DFT results

Compound	Case	Theory	Remark	Result
reaction NbCp(CO)4(g) + 2/3 Si3H8(g) → NbSi2(s) + 5/3 CH3CCH(g) + 4 CO(g) + 11/6 H2(g)	-	optB88-vdW//rev-vdW-DF2	this method missed its lab check, putting depositions too far uphill	electronic reaction energy 4.27 eV; reaction free energy with each gas at 1 bar (200 °C) 0.16 eV; reaction free energy with each gas at 1 bar (300 °C) -0.64 eV; reaction free energy with each gas at 1 bar (400 °C) -1.42 eV
decomposition of chemisorbed or physisorbed AlH(CH₃)F to surface-bound AlH(CH₃) and F on Al/Ir-terminated IrAl(110)	-	harmonic transition-state theory on RPBE//rev-vdW-DF2	a bond is so stretched that an adsorbate may be little more than its pieces; the saddle has no imaginary mode on a rigid slab	log10 of the forward rate constant in s⁻¹ (200 °C) 1.1; log10 of the forward rate constant in s⁻¹ (300 °C) 3.2; log10 of the forward rate constant in s⁻¹ (400 °C) 4.7; log10 of the backward rate constant in s⁻¹ (300 °C, per site at unit coverages) 9.3
gas-phase dissociative ionization e⁻ + Ru(CO)4(NMe3) → Ru(CO)3(NMe3) + CO⁺ + 2 e⁻	-	B2GP-PLYP-D3(BJ)//ωB97X-D3(BJ)	not checked against measurements	thermochemical threshold energy at 0 K 15.21 eV
In₂O₃ in the amorphous state	O atom (bonded to 4 In; 2.96 Å from the defect) at interstitial H (charge -1; as a hydroxyl; nearest metals In at 2.7 Å, In at 2.7 Å, In at 2.8 Å, In at 3.0 Å and In at 3.1 Å)	r2SCAN meta-GGA	not checked against measurements; a learned potential made the glass; it may ionize in a larger cell; metals trap two of the electrons, and in HSE06 such forms are almost never as stable as charge +1; without the cell's charged background, about 0.2 eV higher per unit of positive charge; with the core hole its sign may differ	initial-state O 1s binding-energy shift (relative to its element's mean in the defect-free film) 0.37 eV; initial-state O 1s binding-energy shift (relative to the same atom without the defect) 0.03 eV
clean Mo(110) surface	reaction MoCp2H2 → MoH(C5H5)2* + H* (MoCp2H2 = bis(cyclopentadienyl)dihydridomolybdenum) at a full inhibitor layer of (dimethylamino)trimethylsilane (bound by SiMe3(NMe2) → SiC5H14N* + ½ H2; 2.0 per nm²), in-plane cell area 1.54 nm², pressure of the gas 10 Pa	transition-state theory on optB88-vdW//r2SCAN+rVV10	not checked against measurements; from a constrained structure, not a true saddle; the inhibitors move aside, over an unknown barrier; the top may be a constrained point on the way into the layer; with estimated vibrations	log10 of the net rate per site in s⁻¹, ignoring competing reactions (150 °C) -5.2; log10 of the net rate per site in s⁻¹, ignoring competing reactions (250 °C) -4.5; log10 of the net rate per site in s⁻¹, ignoring competing reactions (350 °C) -3.9
ring-to-chain isomerization of adsorbed C6 on Al-terminated Al₃Ta(110)	chain-C6: a chain of bare carbon atoms, ring-C6: a ring of bare carbon atoms	harmonic transition-state theory on RPBE//rev-vdW-DF2	the surface itself rearranges	log10 of the forward rate constant in s⁻¹ (200 °C) 8.7; log10 of the forward rate constant in s⁻¹ (300 °C) 9.6; log10 of the forward rate constant in s⁻¹ (400 °C) 10.2; log10 of the backward rate constant in s⁻¹ (300 °C) -3.5
gas-phase dissociative electron attachment e⁻ + BCl2(dmp) → BCl(dmp)⁻ (as loosely held pieces) + Cl	dmp: 3-dimethylaminopropyl	ωB97M-V//ωB97X-D3(BJ)	not checked against measurements	thermochemical threshold energy at 0 K 5.44 eV
pristine amorphous HfO₂ surface	etch step *Hf + *OH + HBr(g) → *Hf-Br + H2O(g) (HBr turning OH into H2O; once the site has reacted with 1 HBr), lateral cell area of 1.19 nm²	rev-vdW-DF2//r2SCAN+rVV10	not checked against measurements; a better way to the gas may need less; one patch of a glass that a learned potential made	desorption energy of the gaseous product 0.73 eV
clean Cu(111) surface	Si atom (in ClH2Si; bonded to 2 H and Cl, and to 3 Cu of the surface) of the adsorbed product of the step SiH2Cl2 → SiH2Cl* + Cl*, at a coverage of 1.14/nm²	RPBE ΔSCF on r2SCAN+rVV10 geometries	its lab check passed, but had no case like this; the product may have lower forms	core-level Si 2p3/2 binding energy (from the Fermi level, calibrated to one measured line) 100.27 eV
the gas-phase dissociation MoOCl(NEt2)⁺ → MoCl(NEt2) + O⁺	-	ωB97M-V//ωB97X-D3(BJ)	not checked against measurements	dissociation energy at 0 K 12.87 eV
GaN (P63mc) with Sn on 2.78% of the Ga sites (1.2×10²¹ cm⁻³)	periodic array of neutral dopants, at the undoped r2SCAN lattice, no spin-orbit coupling	TASK on r2SCAN geometries	not checked against measurements	Fermi level above the conduction band edge 1.207 eV
aqueous [Co(C₃H₂O₄)₂(H₂O)₂]²⁻ ion	octahedral, quartet, ligand bound by 4 carboxyl O; ligand, in any protonation state: malonate	ωB97M-V/SMD//B3LYP-D4 with no outer waters	-	Wiberg bond order from Co to the ligand's carboxyl O 0.19; Wiberg bond order from Co to water 0.12